Q: What does RPBE give for the Σ7 (321)[-111] symmetric tilt grain boundary in fcc Cu (tensile loading along the GB normal, 0 K, lateral cell constrained, 50 sites, minimum in-plane width 4.4 Å, GBs 12 Å apart) (remark: not checked against measurements)?
A: The Δσ_ITS relative to the perfect crystal pulled along the same direction in its primitive cell is -28.0 %.

Q: What does PBEsol give for the Σ3 (112)[1-10] STGB in NiAl (CsCl structure) (tensile loading along the GB normal, 0 K, lateral cell constrained, 44 sites, minimum in-plane width 4.0 Å, GBs 13 Å apart) (remark: not checked against measurements)?
A: The Δσ_ITS relative to the perfect crystal pulled along the same direction in its primitive cell is -16.1 %.